{"compound": "Sc3SiC", "space_group": "Pm-3m, #221", "system": "substitutional Ni impurity at the Si site (Ni_Si), 1 in 7", "method": "r²SCAN+rVV10", "remark": "doubtful: it includes the strain energy of another functional's geometry", "ΔE_sub [eV]": 1.68}
{"compound": "4H-niobium(IV) selenide", "space_group": "P-6m2, #187", "system": "substitutional Sn impurity at the Nb site (Sn_Nb) (site 1 of 3), 1 in 16", "method": "rev-vdW-DF2", "remark": "doubtful: it includes the strain energy of another functional's geometry", "ΔE_sub [eV]": 3.69}
{"compound": "GaHf5Sb3", "space_group": "P6_3/mcm, #193", "system": "substitutional Bi impurity at the Sb site (Bi_Sb), 1 in 12", "method": "MACE-MPA-0 (machine-learned potential)", "ΔE_sub [eV]": 0.95}
{"compound": "stannite SnHgCu2Te4", "system": "substitutional Ge impurity at the Sn site (Ge_Sn), 1 in 4", "method": "DFT-HSE06", "remark": "doubtful: it includes the strain energy of another functional's geometry", "ΔE_sub [eV]": 0.41}
{"compound": "Ir2TaZr", "space_group": "P4/mmm, #123", "system": "substitutional Co impurity at the Ir site (Co_Ir), 1 in 16", "method": "PET-OMat-S (machine-learned potential)", "ΔE_sub [eV]": 1.01}
{"compound": "InPdCa2", "space_group": "P4/mmm, #123", "system": "substitutional Hg impurity at the In site (Hg_In), 1 in 8", "method": "DFT-r2SCAN", "ΔE_sub [eV]": -0.11}
{"compound": "B2 CoGa", "space_group": "Pm-3m", "system": "Pd substituting for Co, 1 in 16", "method": "r²SCAN+rVV10", "remark": "doubtful: the cells may be in different spin or electronic states, so their differences needn't come from the stated change", "ΔE_sub [eV]": -0.81}
{"compound": "Al4Ag6Y", "space_group": "P-6m2, #187", "system": "substitutional Cd impurity at the Ag site (Cd_Ag) (11-fold site), 1 in 18", "method": "mBEEF", "remark": "doubtful: it includes the strain energy of another functional's geometry", "ΔE_sub [eV]": 0.32}